According to scalar-relativistic r2SCAN, an isolated pair of neutral Cr and W atoms (lowest electronic state found, relative to the separate atoms) (remark: not checked against measurements) has a pair potential V(r) at r = 0.3 Å of 9827.4 eV, a pair potential V(r) at r = 0.35 Å of 6540.7 eV, a pair potential V(r) at r = 0.4 Å of 4442.6 eV, a pair potential V(r) at r = 0.45 Å of 3090.5 eV, a pair potential V(r) at r = 0.5 Å of 2208.5 eV and a pair potential V(r) at r = 0.6 Å of 1194.6 eV.

At the scalar-relativistic r2SCAN level, an isolated neutral Y–Sn atom pair (pair energy minus the sum of the isolated-atom energies, lowest state found) (remark: not checked against measurements) shows a pair potential V(r) at r = 2.2 Å of 0.257 eV, a pair potential V(r) at r = 2.4 Å of -1.066 eV and a pair potential V(r) at r = 2.6 Å of -1.820 eV.

According to scalar-relativistic ωB97M-V, an isolated neutral Y–Te atom pair (pair energy minus the sum of the isolated-atom energies, lowest state found) (remark: not checked against measurements) has a pair potential V(r) at r = 2.4 Å of -3.160 eV.

At the scalar-relativistic ωB97M-V level, an isolated neutral P–Fe atom pair (pair energy minus the sum of the isolated-atom energies, lowest state found) (remark: not checked against measurements) shows a pair potential V(r) at r = 0.2 Å of 7479.1 eV, a pair potential V(r) at r = 0.25 Å of 4764.8 eV, a pair potential V(r) at r = 0.3 Å of 3115.0 eV, a pair potential V(r) at r = 0.35 Å of 2111.7 eV, a pair potential V(r) at r = 0.4 Å of 1480.3 eV and a pair potential V(r) at r = 0.45 Å of 1064.2 eV.

At the scalar-relativistic Hartree-Fock level, an isolated neutral Ni–Pd atom pair (pair energy minus the sum of the isolated-atom energies, lowest state found) (remark: not checked against measurements) shows a pair potential V(r) at r = 0.3 Å of 8180.1 eV, a pair potential V(r) at r = 0.35 Å of 5495.7 eV, a pair potential V(r) at r = 0.4 Å of 3810.6 eV, a pair potential V(r) at r = 0.45 Å of 2734.2 eV, a pair potential V(r) at r = 0.5 Å of 2006.2 eV and a pair potential V(r) at r = 0.6 Å of 1046.6 eV.

At the scalar-relativistic PBE0 level, an isolated neutral Zr–I atom pair (pair energy minus the sum of the isolated-atom energies, lowest state found) (remark: not checked against measurements) shows a pair potential V(r) at r = 0.8 Å of 619.8 eV, a pair potential V(r) at r = 0.9 Å of 393.8 eV, a pair potential V(r) at r = 1 Å of 261.5 eV, a pair potential V(r) at r = 1.1 Å of 177.9 eV, a pair potential V(r) at r = 1.2 Å of 122.2 eV and a pair potential V(r) at r = 1.3 Å of 84.43 eV.

According to scalar-relativistic PBE0, an isolated neutral Cu–Ta atom pair (pair energy minus the sum of the isolated-atom energies, lowest state found) (remark: not checked against measurements; lacks spin-orbit coupling, which matters here) has a pair potential V(r) at r = 1.6 Å of 7.439 eV, a pair potential V(r) at r = 1.8 Å of 1.950 eV, a pair potential V(r) at r = 2 Å of -0.440 eV and a pair potential V(r) at r = 2.2 Å of -1.421 eV.

According to scalar-relativistic r2SCAN, an isolated neutral P–V atom pair (pair energy minus the sum of the isolated-atom energies, lowest state found) (remark: not checked against measurements) has a pair potential V(r) at r = 0.45 Å of 1001.9 eV, a pair potential V(r) at r = 0.5 Å of 747.6 eV, a pair potential V(r) at r = 0.6 Å of 445.4 eV and a pair potential V(r) at r = 0.7 Å of 283.8 eV.

At the scalar-relativistic r2SCAN level, an isolated neutral Se–Ta atom pair (pair energy minus the sum of the isolated-atom energies, lowest state found) (remark: not checked against measurements) shows a pair potential V(r) at r = 0.8 Å of 498.9 eV and a pair potential V(r) at r = 0.9 Å of 306.5 eV.

According to scalar-relativistic ωB97M-V, an isolated pair of neutral As and Ir atoms (lowest electronic state found, relative to the separate atoms) (remark: not checked against measurements) has a pair potential V(r) at r = 0.8 Å of 517.4 eV and a pair potential V(r) at r = 0.9 Å of 317.0 eV.

According to scalar-relativistic PBE0, an isolated neutral Ne–Ag atom pair (pair energy minus the sum of the isolated-atom energies, lowest state found) (remark: not checked against measurements) has a pair potential V(r) at r = 0.2 Å of 8720.5 eV, a pair potential V(r) at r = 0.25 Å of 5364.7 eV, a pair potential V(r) at r = 0.3 Å of 3506.6 eV, a pair potential V(r) at r = 0.35 Å of 2423.0 eV, a pair potential V(r) at r = 0.4 Å of 1744.2 eV and a pair potential V(r) at r = 0.45 Å of 1271.6 eV.

At the scalar-relativistic CCSD(T) level, an isolated pair of neutral Ti and Co atoms (lowest electronic state found, relative to the separate atoms) (remark: not checked against measurements; less sure, as one determinant describes the pair poorly) shows a pair potential V(r) at r = 1.2 Å of 15.49 eV, a pair potential V(r) at r = 1.3 Å of 7.425 eV, a pair potential V(r) at r = 1.5 Å of 0.355 eV and a pair potential V(r) at r = 1.6 Å of -0.675 eV.

According to scalar-relativistic r2SCAN, an isolated neutral Kr–Xe atom pair (pair energy minus the sum of the isolated-atom energies, lowest state found) (remark: this method missed its lab check on noble gases' repulsion below 80 eV) has a pair potential V(r) at r = 1.3 Å of 91.64 eV, a pair potential V(r) at r = 1.4 Å of 66.66 eV, a pair potential V(r) at r = 1.5 Å of 48.96 eV, a pair potential V(r) at r = 1.6 Å of 36.68 eV, a pair potential V(r) at r = 1.8 Å of 21.14 eV and a pair potential V(r) at r = 2 Å of 12.16 eV.

According to scalar-relativistic ωB97M-V, an isolated neutral Na–Tl atom pair (pair energy minus the sum of the isolated-atom energies, lowest state found) (remark: not checked against measurements) has a pair potential V(r) at r = 0.6 Å of 757.2 eV, a pair potential V(r) at r = 0.7 Å of 449.0 eV and a pair potential V(r) at r = 0.8 Å of 280.4 eV.

According to scalar-relativistic Hartree-Fock, an isolated neutral K–Ga atom pair (pair energy minus the sum of the isolated-atom energies, lowest state found) (remark: not checked against measurements) has a pair potential V(r) at r = 1.8 Å of 6.622 eV, a pair potential V(r) at r = 2 Å of 3.737 eV, a pair potential V(r) at r = 2.2 Å of 2.088 eV, a pair potential V(r) at r = 2.4 Å of 1.140 eV, a pair potential V(r) at r = 2.6 Å of 0.622 eV and a pair potential V(r) at r = 2.8 Å of 0.306 eV.

According to scalar-relativistic r2SCAN, an isolated neutral Tc–Cd atom pair (pair energy minus the sum of the isolated-atom energies, lowest state found) (remark: not checked against measurements; r2SCAN's free Tc atom has a configuration that isn't the lowest in CCSD(T)) has a pair potential V(r) at r = 1.1 Å of 141.9 eV, a pair potential V(r) at r = 1.2 Å of 94.08 eV, a pair potential V(r) at r = 1.3 Å of 63.16 eV, a pair potential V(r) at r = 1.4 Å of 42.73 eV, a pair potential V(r) at r = 1.5 Å of 29.04 eV and a pair potential V(r) at r = 1.6 Å of 19.51 eV.

At the scalar-relativistic PBE0 level, an isolated neutral C–Br atom pair (pair energy minus the sum of the isolated-atom energies, lowest state found) (remark: not checked against measurements) shows a pair potential V(r) at r = 0.9 Å of 63.08 eV, a pair potential V(r) at r = 1 Å of 36.89 eV, a pair potential V(r) at r = 1.1 Å of 20.34 eV, a pair potential V(r) at r = 1.2 Å of 10.11 eV, a pair potential V(r) at r = 1.3 Å of 3.899 eV and a pair potential V(r) at r = 1.4 Å of 0.215 eV.

At the scalar-relativistic ωB97M-V level, an isolated pair of neutral Ne and Na atoms (lowest electronic state found, relative to the separate atoms) (remark: not checked against measurements) shows a pair potential V(r) at r = 0.35 Å of 787.8 eV, a pair potential V(r) at r = 0.4 Å of 554.5 eV, a pair potential V(r) at r = 0.45 Å of 400.0 eV, a pair potential V(r) at r = 0.5 Å of 295.9 eV, a pair potential V(r) at r = 0.6 Å of 175.3 eV and a pair potential V(r) at r = 0.7 Å of 116.1 eV.

According to scalar-relativistic MP2, an isolated pair of neutral Ti and Os atoms (lowest electronic state found, relative to the separate atoms) (remark: not checked against measurements; lacks spin-orbit coupling, which matters here; far from CCSD(T), as second order isn't enough) has a pair potential V(r) at r = 1.3 Å of 16.91 eV, a pair potential V(r) at r = 1.4 Å of 4.505 eV, a pair potential V(r) at r = 1.5 Å of -2.883 eV, a pair potential V(r) at r = 1.6 Å of -7.051 eV and a pair potential V(r) at r = 1.8 Å of -9.978 eV.

According to scalar-relativistic LDA, an isolated pair of neutral H and C atoms (lowest electronic state found, relative to the separate atoms) (remark: not checked against measurements) has a pair potential V(r) at r = 0.6 Å of 9.253 eV, a pair potential V(r) at r = 0.7 Å of 2.640 eV, a pair potential V(r) at r = 0.8 Å of -0.936 eV and a pair potential V(r) at r = 0.9 Å of -2.798 eV.

At the scalar-relativistic Hartree-Fock level, an isolated pair of neutral As and Nb atoms (lowest electronic state found, relative to the separate atoms) (remark: not checked against measurements) shows a pair potential V(r) at r = 0.7 Å of 641.3 eV, a pair potential V(r) at r = 0.8 Å of 392.0 eV, a pair potential V(r) at r = 0.9 Å of 251.8 eV, a pair potential V(r) at r = 1 Å of 165.7 eV, a pair potential V(r) at r = 1.1 Å of 109.6 eV and a pair potential V(r) at r = 1.2 Å of 72.84 eV.

At the scalar-relativistic CCSD(T) level, an isolated neutral Mg–Fe atom pair (pair energy minus the sum of the isolated-atom energies, lowest state found) (remark: not checked against measurements) shows a pair potential V(r) at r = 1 Å of 57.08 eV, a pair potential V(r) at r = 1.1 Å of 36.58 eV, a pair potential V(r) at r = 1.3 Å of 16.16 eV, a pair potential V(r) at r = 1.4 Å of 11.37 eV, a pair potential V(r) at r = 1.5 Å of 7.981 eV and a pair potential V(r) at r = 1.6 Å of 5.664 eV.

According to scalar-relativistic MP2, an isolated neutral Fe–Tl atom pair (pair energy minus the sum of the isolated-atom energies, lowest state found) (remark: not checked against measurements; lacks spin-orbit coupling, which matters here; less sure, as one determinant describes the pair poorly) has a pair potential V(r) at r = 1.4 Å of 35.29 eV, a pair potential V(r) at r = 1.5 Å of 23.53 eV, a pair potential V(r) at r = 1.6 Å of 15.33 eV and a pair potential V(r) at r = 1.8 Å of 5.960 eV.

At the scalar-relativistic MP2 level, an isolated neutral I–Au atom pair (pair energy minus the sum of the isolated-atom energies, lowest state found) (remark: not checked against measurements) shows a pair potential V(r) at r = 0.45 Å of 6234.4 eV, a pair potential V(r) at r = 0.5 Å of 4519.4 eV, a pair potential V(r) at r = 0.6 Å of 2541.1 eV, a pair potential V(r) at r = 0.7 Å of 1473.4 eV, a pair potential V(r) at r = 0.8 Å of 886.7 eV and a pair potential V(r) at r = 0.9 Å of 555.3 eV.

According to scalar-relativistic PBE0, an isolated neutral O–Nb atom pair (pair energy minus the sum of the isolated-atom energies, lowest state found) (remark: not checked against measurements) has a pair potential V(r) at r = 0.15 Å of 10766.9 eV, a pair potential V(r) at r = 0.2 Å of 6333.6 eV, a pair potential V(r) at r = 0.25 Å of 4000.1 eV, a pair potential V(r) at r = 0.3 Å of 2620.8 eV, a pair potential V(r) at r = 0.35 Å of 1780.1 eV and a pair potential V(r) at r = 0.4 Å of 1252.3 eV.

According to scalar-relativistic LDA, an isolated neutral Mn–Ge atom pair (pair energy minus the sum of the isolated-atom energies, lowest state found) (remark: not checked against measurements) has a pair potential V(r) at r = 0.25 Å of 8459.3 eV, a pair potential V(r) at r = 0.3 Å of 5493.0 eV, a pair potential V(r) at r = 0.35 Å of 3778.7 eV, a pair potential V(r) at r = 0.4 Å of 2589.7 eV, a pair potential V(r) at r = 0.45 Å of 1784.6 eV and a pair potential V(r) at r = 0.5 Å of 1264.3 eV.

At the scalar-relativistic PBE0 level, an isolated neutral Mn–Hg atom pair (pair energy minus the sum of the isolated-atom energies, lowest state found) (remark: not checked against measurements) shows a pair potential V(r) at r = 1.3 Å of 51.45 eV, a pair potential V(r) at r = 1.4 Å of 35.29 eV, a pair potential V(r) at r = 1.5 Å of 24.39 eV, a pair potential V(r) at r = 1.6 Å of 16.62 eV, a pair potential V(r) at r = 1.8 Å of 7.707 eV and a pair potential V(r) at r = 2 Å of 3.562 eV.

According to scalar-relativistic Hartree-Fock, an isolated pair of neutral Br and Pd atoms (lowest electronic state found, relative to the separate atoms) (remark: not checked against measurements) has a pair potential V(r) at r = 0.7 Å of 776.6 eV, a pair potential V(r) at r = 0.8 Å of 481.0 eV, a pair potential V(r) at r = 0.9 Å of 298.2 eV, a pair potential V(r) at r = 1 Å of 183.1 eV, a pair potential V(r) at r = 1.1 Å of 113.4 eV and a pair potential V(r) at r = 1.2 Å of 71.31 eV.

At the scalar-relativistic Hartree-Fock level, an isolated neutral Sn–Hf atom pair (pair energy minus the sum of the isolated-atom energies, lowest state found) (remark: not checked against measurements) shows a pair potential V(r) at r = 0.4 Å of 7998.1 eV, a pair potential V(r) at r = 0.45 Å of 5501.9 eV, a pair potential V(r) at r = 0.5 Å of 3895.2 eV, a pair potential V(r) at r = 0.6 Å of 2110.4 eV, a pair potential V(r) at r = 0.7 Å of 1210.4 eV and a pair potential V(r) at r = 0.8 Å of 713.3 eV.

At the scalar-relativistic r2SCAN level, an isolated neutral Co–Ba atom pair (pair energy minus the sum of the isolated-atom energies, lowest state found) (remark: not checked against measurements) shows a pair potential V(r) at r = 0.7 Å of 684.9 eV, a pair potential V(r) at r = 0.8 Å of 406.7 eV and a pair potential V(r) at r = 0.9 Å of 240.4 eV.

At the scalar-relativistic ωB97M-V level, an isolated neutral F–Br atom pair (pair energy minus the sum of the isolated-atom energies, lowest state found) (remark: not checked against measurements) shows a pair potential V(r) at r = 0.15 Å of 10465.9 eV, a pair potential V(r) at r = 0.2 Å of 6062.0 eV, a pair potential V(r) at r = 0.25 Å of 3888.7 eV, a pair potential V(r) at r = 0.3 Å of 2562.5 eV, a pair potential V(r) at r = 0.35 Å of 1740.7 eV and a pair potential V(r) at r = 0.4 Å of 1219.2 eV.

At the scalar-relativistic PBE0 level, an isolated neutral He–Kr atom pair (pair energy minus the sum of the isolated-atom energies, lowest state found) (remark: the same calculation in r2SCAN missed its lab check on noble gases' repulsion below 80 eV) shows a pair potential V(r) at r = 0.7 Å of 72.96 eV, a pair potential V(r) at r = 0.8 Å of 48.66 eV, a pair potential V(r) at r = 0.9 Å of 34.52 eV, a pair potential V(r) at r = 1 Å of 25.32 eV, a pair potential V(r) at r = 1.1 Å of 18.62 eV and a pair potential V(r) at r = 1.2 Å of 13.72 eV.